Within harmonic transition-state theory on rev-vdW-DF2, the reaction Ti(CH3)Cp2* → Ti(CH3)(Cp)* + (Cp)* on Al-terminated Al3Ti(110) (remark: this method missed its lab check on barriers; DFT didn't follow the whole path) is found to have a log10 of the forward rate constant in s⁻¹ (200 °C) of 0.9, a log10 of the forward rate constant in s⁻¹ (300 °C) of 3.2, a log10 of the forward rate constant in s⁻¹ (400 °C) of 4.8 and a log10 of the backward rate constant in s⁻¹ (300 °C, per site at unit coverages) of 0.4. Within r²SCAN, an O atom (bonded to 1 In and 3 Zn; to 1 In and 4 Zn without the defect; 2.88 Å from the defect) at an O vacancy holding one H (charge +1; as H on metal; the missing O was bonded to 2 In, 1 Ga and 1 Zn; nearest metals In at 2.0 Å, In at 2.2 Å, Ga at 2.3 Å, Zn at 2.9 Å and Ga at 3.3 Å) in amorphous In-Ga-Zn oxide (In:Ga:Zn = 3:1:2) (remark: not checked against measurements; a learned potential made the glass; without the cell's charged background, about 0.2 eV higher per unit of positive charge; with the core hole its sign may differ) is found to have an initial-state O 1s binding-energy shift (relative to its element's mean in the defect-free film) of -0.12 eV and an initial-state O 1s binding-energy shift (relative to the same atom without the defect) of 0.01 eV. perovskite BaTiO₃:Y,Nb (1 Y_Ti + 1 Nb_Ti per 8 f.u.) (minimum-energy configuration among those sampled, fully optimized, Cm symmetry, a ≤ b ≤ c in pseudocubic notation) was studied in DFT-LDA (remark: the same calculation in PBEsol on the r2SCAN+rVV10 structure missed its lab check), where its optical permittivity along a equals 5.65, its optical permittivity along b equals 5.65 and its optical permittivity along c equals 5.39. Within GGA-PBEsol, the band of the bend of NH bonded to three Al (10 modes per cell) on AlN(10-10), with one OH on each top Al and one H on each top N (0.9 nm² cell) (remark: not checked against measurements) is found to have an infrared intensity (per cell, field normal to the surface) of 16 km/mol. Within LAK on r2SCAN geometries, a Zn atom (bonded to 4 O at 1.94 to 2.02 Å) in amorphous In-Ga-Zn oxide (In:Ga:Zn = 1:1:4) (defect-free, quenched sample 3) (remark: such values missed their lab check; a learned potential made the glass) is found to have a quadrupole coupling C_Q of ⁶⁷Zn of 21.8 MHz. Within ωB97M-V//r2SCAN+rVV10, the reaction O-WF5* + AlHMe2 → O-WHF4* + AlMe2F (ligand swap with a co-reactant; following O-H* + WF6 → O-WF5* + HF; the grafted W is bonded to one O of the surface) on hydroxylated α-cristobalite SiO₂(101) with 4.9 single silanols per nm² (surface cell area 1.63 nm²) (remark: not checked against measurements) is found to have an adsorption energy before reaction (negative if bound) of -1.31 eV, a reaction energy (from the separated reactants to the separated products) of -0.44 eV, a reaction energy (from the separated reactants to the separated products, at the best site found) of -0.57 eV, a reaction energy (from the separated reactants to the adsorbed products, before desorption) of -2.03 eV and a desorption energy of the gaseous product of 1.59 eV. A surface Si atom (bonded to Si and 2 Ge, and to O of the adsorbate; 0.1 Å below the adsorbate-free surface's top heavy atom) beside reacted CF3COOH (turned into C2H2F3O2 (with H from the slab, on Si)) on Si0.5Ge0.5(100)-(2×1), with one H on each dimer atom (coverage 0.82 per nm²) was studied in HSE06 ΔSCF on r2SCAN+rVV10 geometries (remark: one random arrangement of the alloy; other products may be lower), where its core-level Si 2p3/2 binding energy (from the vacuum level of the adsorbate-free surface, calibrated to one measured line) equals 104.93 eV and its core-level Si 2p3/2 binding-energy shift (relative to the substrate's own line) equals 0.93 eV. Within ωB97X-D3(BJ), gaseous SeCl(NEtMe)⁺ (doublet, cation of: chloro(ethylmethylamido)selenium) (remark: the ion is at best metastable) is found to have a Se-Cl distance of 2.095 Å, a Se-N distance of 1.772 Å and a Cl-Se-N angle of 102 degrees.